Calculated properties

With BLYP, we obtain for a substitutional lead impurity at the aluminum site (4-fold site) in CaPtAl4 (P21/m) (1 in 16) a density of electronic states g(E) within roughly 0.4 eV on either side of the Fermi level of 0.318 states/eV per atom. With OFR2, we obtain for an isolated sheet of NbTe2 (P63/mmc) (3 layers) a computed band-gap energy of 0.00 eV. In experiments on bulk NbTe2 (phase not stated), the band gap is 0 eV (metallic, no gap). With rev-vdW-DF2, we obtain for a sheet of HfSTe (Pm) (2 layers) a density of electronic states g(E) within roughly 0.2 eV on either side of the Fermi level of 0.144 states/eV per atom. With DFT (r2SCAN), we obtain for the (110) surface of Mg2ScPd (F-43m) (7.1 Å film) a surface energy γ of 1.02 J m-2. With hybrid DFT (HSE06), we obtain for ordered Cd0.25Hg0.25Zn0.5Te (Pm) a computed max. energy gap near EF of 1.227 eV and a computed energy gap between occupied and unoccupied states of 1.227 eV. Calculations on a substitutional chlorine impurity at the oxygen site (1-fold site) in ordered Sr0.5Ca0.5SO4 (P-3m1) (1 in 24) with DFT (PBEsol) yield a substitution energy E_sub of 3.07 eV. With DFT (r2SCAN), we obtain for the (10-11) surface of Fe4Ni (R-3m) (4.2 Å film) a total magnetic moment per atom of 2.52 μB/atom. Calculations on a neutral In-on-Sn antisite in Sr2InSn (Fm-3m) (32-atom cell) with N12 yield a density of electronic states g(E) within roughly 0.4 eV on either side of the Fermi level of 0.580 states/eV per atom. Calculations on ordered In0.2Ga0.2Al0.6As (Cm) with PET-OMAD-S (machine-learned potential) yield an incompressibility of 63 GPa. Calculations on a (010)-oriented surface of AgGa4Al3 (C2/m) (5.8 Å film) with r²SCAN+SOC (remark: doubtful: the cells may differ in a second way, such as a distortion that only some of them made, so their differences needn't come from the stated change) yield an E_vac − EF of 4.33 eV. With r²SCAN+SOC, we obtain for a (001)-oriented surface of Y2Pt6Si (C2/m) (11.7 Å film) (remark: doubtful: it includes the strain energy of another functional's geometry) a surface energy γ of 0.99 J m-2. Calculations on a (010)-oriented surface of LiPoO2Br (P21/m) (4.1 Å film) with DFT (r2SCAN) yield an E_vac − E_CBM of 3.75 eV. With DFT (PBEsol), we obtain for the (11-20) surface of SrCuAs (P-6m2) (10.4 Å film) a surface energy γ of 0.99 J m-2. With rev-vdW-DF2, we obtain for an isolated sheet of OsOCl2 (Immm) (2 layers) a cleavage energy Ecl of 0.30 J m-2. Calculations on a neutral vanadium-site vacancy in VMoC (P3m1) (27-atom cell, from the pure elements) with r²SCAN+SOC yield an E_f of 4.21 eV. Calculations on a (010)-oriented surface of Au2Al (Cmc21) (13.3 Å film) with HISS yield a computed band-gap energy of 0.00 eV. Measurements on bulk Au2Al (phase not stated) find a band gap of 0 eV (metallic, no gap). With DFT (r2SCAN), we obtain for ordered HgIn0.5Al0.5Cl2 (Cm) a unit-cell parameter a of 6.151 angstrom, a unit-cell parameter b of 13.09 angstrom and a c of 6.351 angstrom. With DFT (r2SCAN), we obtain for a (010)-oriented surface of SrAu2SnSe4 (I222) (7.9 Å film) a valence band maximum below the vacuum level of 5.79 eV. With hybrid DFT (HSE06), we obtain for a substitutional mercury impurity at the gallium site (site 3 of 4) in Ga4Al4NP7 (P1) (1 in 8) a computed max. energy gap near EF of 1.618 eV and a computed energy gap between occupied and unoccupied states of 0.000 eV. Calculations on the (11-20) surface of Pb3Sn2STe4 (R3m) (4.4 Å film) with DFT (PBEsol) yield a computed direct gap Eg,dir of 1.061 eV. With r²SCAN+rVV10, we obtain for a neutral Cu-on-Fe antisite in FeCuO3 (R-3) (40-atom cell) (remark: not the ground state) a total spin magnetic moment of the cell of 19 μ_B and a highest spin moment of any atom of 1.935 μ_B. With hybrid DFT (HSE06), we obtain for a (100)-oriented surface of CdAs2 (P41212) (8.4 Å film) a computed direct gap Eg,dir of 0.853 eV. With TM, we obtain for HfNbSn2S8 (P3m1) a density of electronic states g(E) within roughly 0.4 eV on either side of the Fermi level of 0.202 states/eV per atom. With rev-vdW-DF2, we obtain for an isolated sheet of ordered GaTe0.5Se0.5 (P63mc) (1 layer) a mh* (harmonic average over directions) of 0.190 m_e. Calculations on a substitutional nitrogen impurity at the oxygen site (3-fold site) in Na2MnTeO6 (R3) (1 in 24) with DFT (r2SCAN) (remark: doubtful) yield a total spin magnetic moment of the cell of 11 μ_B and a highest spin moment of any atom of 2.641 μ_B. Calculations on the (100) surface of MoIr2Co (I4/mmm) (5.7 Å film) with DFT (r2SCAN) yield a density of electronic states g(E) within roughly 0.2 eV on either side of the Fermi level of 1.098 states/eV per atom, a spin polarization near the Fermi level of 0.05 % and a highest spin moment of any atom of 2.066 μ_B. Calculations on the (001) surface of LiLaGe2 (Pnma) (5.4 Å film) with MACE-MPA-0 (machine-learned potential) yield a surface energy γ of 0.87 J m-2. With DFT (r2SCAN), we obtain for a (100)-oriented surface of TaPd2Au6 (C2/m) (11.7 Å film) a nearest-neighbor distance averaged over all atoms of 2.775 angstrom, a film thickness (nucleus to nucleus) of 10.70 angstrom and a min. internuclear distance of 2.710 angstrom. Calculations on a substitutional yttrium impurity at the lanthanum site in La2NiAl4Ge2 (I4/mmm) (1 in 8) with hybrid DFT (HSE06) yield a substitution energy E_sub of 0.01 eV. With HSEsol, we obtain for a (101)-oriented surface of La4RhPd (P4/mcc) (4.7 Å film) a density of electronic states g(E) within roughly 0.2 eV on either side of the Fermi level of 0.778 states/eV per atom. Calculations on a slab cut parallel to the (010) plane of IrRhAl4 (about 7 Å thick (on the ordered crystal's own axes)) with DFT (PBEsol) yield an E_vac − EF of 4.57 eV. Calculations on ordered Sn0.5Ge0.5N (Ima2) with DD-RSH-CAM yield a computed band-gap energy of 1.37 eV.